DFT results

Within r²SCAN+rVV10, a (100) slab of Ti-Pt-Zn compound Ti₂Pt₃Zn [C2/m] (thickness t = 12.3 Å) is found to have a N(E) within ~0.2 eV of EF of 0.559 states/eV per atom, a spin polarisation in the vicinity of the Fermi level of 20.71 % and a highest spin moment of any atom of 0.766 μ_B.
A (11-20) slab of praseodymium aluminum hydride PrAlH₆ [R-3m] (thickness t = 6.3 Å) was studied in DFT-PBEsol, where its net magnetization equals 0.2 μ_B/atom.
Within BEEF-vdW, scandium on the titanium site (14-fold site) in Ti-Ni compound Ti₅Ni₃ [P4/mmm] (substitution level 1/20) is found to have a N(E) within ~0.4 eV of EF of 1.120 states/eV per atom.
Silicon on the gallium site in Mn-Co-Ga compound Mn₂CoGa [F-43m] (substitution level 1/8) was studied in DFT-PBEsol (remark: doubtful), where its N(E) within ~0.4 eV of EF equals 0.535 states/eV per atom, its spin polarisation in the vicinity of the Fermi level equals 55.09 %, its net spin magnetic moment per cell equals 17.07 μ_B and its highest spin moment of any atom equals 2.502 μ_B.
Within DFT (r2SCAN), a neutral Mo vacancy in Mo3Ni2N [P4132] (24-atom cell, from the pure elements) is found to have a formation enthalpy of 2.5 eV.
Within DFT (LDA), Pb substituting for Ca in SrCaAuN [P21/m] (1 in 8) (remark: doubtful: the moment doesn't fit the electron count, so bands are partly filled on this k-mesh) is found to have a net spin magnetic moment per cell of 0.827 μ_B and a highest spin moment of any atom of 0.164 μ_B.
A (11-20) slab of lanthanum gold zinc silicide La₂AuZnSi₂ [P-6m2] (thickness t = 8.5 Å) was studied in hybrid DFT (HSE06), where its computed E_gap equals 0.0 eV.
HfZr3N2 [Amm2] was studied in hybrid DFT (HSE06), where its N(E) within ~0.4 eV of EF equals 0.346 states/eV per atom.
ordered Mg₀.₅Zn₀.₅RhGa [P-3m1] was studied in DFT (r2SCAN), where its N(E) within ~0.4 eV of EF equals 0.377 states/eV per atom.
Within r²SCAN+D3(BJ), a (110) slab of Hf-Mo-Pd compound Hf₄MoPd [P4/mmm] (thickness t = 11.7 Å) is found to have a computed E_gap of 0.0 eV.
A (001) slab of scandium iron phosphide ScFe₄P₂ [P4₂/mnm] (thickness t = 5.3 Å) was studied in hybrid DFT (HSE06), where its computed E_gap equals 0.0 eV.
the Sr-Pd-In-Sn compound Sr₂PdIn₂Sn₄ [I4/mmm] was studied in DFT (r2SCAN), where its E_form equals -0.5 eV/atom.
Within DFT-PBEsol, the palladium gold phosphide Pd₃AuP₈ [R-3] is found to have a N(E) within ~0.4 eV of EF of 0.358 states/eV per atom.
A (10-10) slab of La-Zn-In compound La₃ZnIn₂ [P-3m1] (thickness t = 9.4 Å) was studied in r²SCAN+SOC (remark: doubtful: it includes the strain energy of another functional's geometry), where its specific surface energy equals 0.8 J/m².
A neutral missing francium atom in francium silver gallium fluoride Fr₂AgGaF₆ [Fm-3m] (supercell of 30 atoms) was studied in DFT (r2SCAN), where its net spin magnetic moment per cell equals 1 μ_B and its highest spin moment of any atom equals 0.238 μ_B.
Within TM, a (11-20) slab of rubidium bismuth fluoride RbBiF₆ [R-3] (thickness t = 11.7 Å) is found to have an ionization potential (IP) of 9.7 eV.